First-principles data

| formula | system | theory | remark | result |
|---|---|---|---|---|
| hydroxylated α-Al2O3(0001), with 15.3 bridging OH per nm² | intact adsorbed CF3COOH, coverage 0.73 per nm² | r²SCAN on r²SCAN+rVV10 geometries | partly dissociated, with a bond stretched by over 18% | adsorbate-induced vacuum level shift relative to the adsorbate-free surface 0.98 eV |
| cleavage of the WCl(NH2)–Cl bond in gas-phase WCl2(NH2) | - | CCSD(T)//ωB97X-D3(BJ) | not checked against measurements; a ground state's spin is unsure | bond cleavage energy at 0 K 4.54 eV |
| H-atom loss on electron ionization of gaseous PH3 (products: PH2⁺ + H + 2 e⁻) | - | r²SCAN-D4//ωB97X-D3(BJ) | not checked against measurements | thermodynamic threshold (T = 0 K) 13.51 eV |
| amorphous InGaZnO4 generated with a cooling rate of 270 K/ps | Ga atom (bonded to 4 O at 1.80 to 1.92 Å), pristine structure from quench run 3 | LAK on r²SCAN geometries | such values missed their lab check; a learned potential made the glass | NQCC C_Q for Ga-71 19.8 MHz |